Computed values

At the r2SCAN meta-GGA level, triclinic IrTaP3O12 [P1, triclinic] shows a stiffness matrix element C45 of -2.0 GPa, a stiffness matrix element C46 of 1.8 GPa and a stiffness matrix element C56 of -9.9 GPa.
According to r2SCAN meta-GGA, orthorhombic CuPd14Mg [Amm2, orthorhombic] has a mean Bader charge on magnesium atoms of 1.62 e, a mean Bader charge on palladium atoms of -0.12 e and a mean Bader charge on copper atoms of 0.13 e.
According to r2SCAN meta-GGA, orthorhombic SnNaCsF6 [Pbcn, orthorhombic] has an electric field gradient V_zz at Na of 0.25 ×10²¹ V/m², an EFG asymmetry parameter η at the Na site of 0.49, a Na quadrupolar coupling constant C_Q (absolute value) of 0.626 MHz, a highest Na NQR frequency of 0.325 MHz, an electric field gradient V_zz at Sn of 2.47 ×10²¹ V/m² and an EFG asymmetry parameter η at the Sn site of 0.57.
At the HSE06 hybrid DFT level, monoclinic Fe2Si2O7 [P21/c, monoclinic] shows a calculated bandgap of 4.23 eV.
According to r2SCAN+U+rVV10, monoclinic Fe2Tl2Cl7 [Cm, monoclinic] has an average volume per atom of 29.9 Å^3/atom.
According to r2SCAN meta-GGA, monoclinic BiGdO4 [C2/c, monoclinic] has a bulk modulus of 137 GPa.
At the r2SCAN meta-GGA level, monoclinic V4Ta2C3As3 [C2/c, monoclinic] shows a magnetic moment of 0.00 μB/atom.
At the r2SCAN+rVV10 level, monoclinic U2LaK3S6 [C2/m, monoclinic] shows an electron effective mass along the b axis of 0.25 m0, an effective mass m_n* for electrons 2° away from the a axis of 0.28 m0 and an electron mass 2° off the ab-plane normal of 0.74 m0.
According to r2SCAN meta-GGA, tetragonal Zn4Pt3Pd [I4/mmm, tetragonal] has a stiffness matrix element C11 of 269 GPa, a stiffness matrix element C12 of 147 GPa, a stiffness matrix element C13 of 159 GPa, a stiffness matrix element C33 of 226 GPa, a stiffness matrix element C44 of 86.9 GPa and a stiffness matrix element C66 of 99.7 GPa.
According to r2SCAN+U+rVV10, KCu2CrCl8 [P-1] has a mean atoms-in-molecules (AIM) basin volume for K of 22.5 Å³, a mean atoms-in-molecules (AIM) basin volume for Cu of 11.4 Å³, a mean atoms-in-molecules (AIM) basin volume for Cr of 9.0 Å³ and a mean atoms-in-molecules (AIM) basin volume for Cl of 28.6 Å³.
At the r2SCAN meta-GGA level, cubic ZnAuNb3 [P213, cubic] shows a DOS at the Fermi level of 0.73 per eV per atom.
According to r2SCAN meta-GGA, orthorhombic CuRh5W4 [Pmmm, orthorhombic] has a mean Bader charge on tungsten atoms of 0.75 e, a mean Bader charge on rhodium atoms of -0.61 e and a mean Bader charge on copper atoms of 0.07 e.
At the r2SCAN+rVV10 level, monoclinic Zn2MgCs2S4 [C2/m, monoclinic] shows an energy above the ground-state hull of 30 meV/atom, an E_coh of 3.43 eV atom⁻¹ and a crystal density of 4.13 g/cm3.
According to r2SCAN meta-GGA, Cr2AlC MAX phase [P63/mmc] has a shortest Cr–C bond length of 1.98 Å and a shortest Cr–Al bond length of 2.67 Å.
At the r2SCAN meta-GGA level, orthorhombic Ni3Hf2Si4 [Cmce, orthorhombic] shows a stiffness matrix element C11 of 310 GPa, a stiffness matrix element C12 of 112 GPa, a stiffness matrix element C13 of 126 GPa, a stiffness matrix element C22 of 354 GPa, a stiffness matrix element C23 of 117 GPa and a stiffness matrix element C33 of 361 GPa.
At the r2SCAN+rVV10 level, monoclinic Bi2CuPtBa [P21/m, monoclinic] shows a mean Bader charge on barium atoms of 1.29 e, a mean Bader charge on platinum atoms of -1.09 e, a mean Bader charge on copper atoms of -0.14 e and a mean Bader charge on bismuth atoms of -0.03 e.